With r2SCAN, we obtain for Ti<sub>2</sub>SiN<sub>4</sub> in P2<sub>1</sub>/m a ρ of 4.06 g/cm^3, an energy relative to the most stable decomposition products of 114 meV/atom and an atomisation energy per atom of 6.19 eV/atom.
With r2SCAN+rVV10, we obtain for In2Sn2O5 in P21/c a ρ of 6.60 g/cm^3, an energy relative to the most stable decomposition products of 50 meV/atom, an atomisation energy per atom of 4.60 eV/atom and a DOS at the Fermi level of 0.02 per eV per atom.
With r2SCAN, we obtain for Si<sub>2</sub>B<sub>11</sub>P in Cmc2<sub>1</sub> a ρ of 2.38 g/cm^3, an energy relative to the most stable decomposition products of 89 meV/atom and an atomisation energy per atom of 5.87 eV/atom.
With r2SCAN, we obtain for RuMnSi<sub>2</sub> in P2<sub>1</sub> a ρ of 6.94 g/cm^3, an energy relative to the most stable decomposition products of 33 meV/atom, an atomisation energy per atom of 5.21 eV/atom and a DOS at the Fermi level of 0.22 per eV per atom.
Calculations on InGa3Te8Cl12 in R32 with r2SCAN+rVV10 yield a ρ of 3.82 g/cm^3, an energy relative to the most stable decomposition products of 47 meV/atom and an atomisation energy per atom of 2.86 eV/atom.
Calculations on Ni<sub>3</sub>ZnS<sub>4</sub> in P3m1 with r2SCAN+rVV10 yield a ρ of 5.03 g/cm^3, an energy relative to the most stable decomposition products of 98 meV/atom, an atomisation energy per atom of 4.11 eV/atom and a DOS at the Fermi level of 0.12 per eV per atom.
Calculations on AuCu<sub>3</sub>Cs<sub>4</sub>Te<sub>14</sub>Se<sub>2</sub> in P1 with r2SCAN+rVV10 yield a ρ of 5.74 g/cm^3, an energy relative to the most stable decomposition products of 34 meV/atom and an atomisation energy per atom of 2.91 eV/atom.
Calculations on MgSiCO5 in Pmmn with r2SCAN+rVV10 yield a ρ of 2.28 g/cm^3, an energy relative to the most stable decomposition products of 202 meV/atom and an atomisation energy per atom of 5.93 eV/atom.
With r2SCAN+rVV10, we obtain for Bi2S5 in C2 a ρ of 5.49 g/cm^3, an energy relative to the most stable decomposition products of 107 meV/atom and an atomisation energy per atom of 3.14 eV/atom.
With r2SCAN, we obtain for InPaO4 in P2/c a ρ of 8.83 g/cm^3, an energy relative to the most stable decomposition products of 7 meV/atom and an atomisation energy per atom of 6.36 eV/atom.
With r2SCAN, we obtain for CaZrSe<sub>3</sub> (calcium zirconium selenide) in Pnma a ρ of 4.32 g/cm^3, an energy relative to the most stable decomposition products of 35 meV/atom and an atomisation energy per atom of 4.91 eV/atom.
With r2SCAN, we obtain for BaTe<sub>3</sub> (barium tritelluride) in P-42<sub>1</sub>m a ρ of 5.96 g/cm^3, an energy relative to the most stable decomposition products of 6 meV/atom and an atomisation energy per atom of 3.28 eV/atom.
Calculations on MgAu2S2 in I-42d with r2SCAN+rVV10 yield a ρ of 7.10 g/cm^3, an energy relative to the most stable decomposition products of 121 meV/atom and an atomisation energy per atom of 3.71 eV/atom.
With r2SCAN, we obtain for FePtTe3 in Pc a ρ of 7.57 g/cm^3, an energy relative to the most stable decomposition products of 114 meV/atom and an atomisation energy per atom of 3.63 eV/atom.
Calculations on HfInPSe<sub>6</sub> in P1 with r2SCAN+rVV10 yield a ρ of 5.72 g/cm^3, an energy relative to the most stable decomposition products of 157 meV/atom and an atomisation energy per atom of 3.84 eV/atom.
With r2SCAN+rVV10, we obtain for Sn2SiO4 in P-4m2 a ρ of 4.35 g/cm^3, an energy relative to the most stable decomposition products of 83 meV/atom and an atomisation energy per atom of 5.37 eV/atom.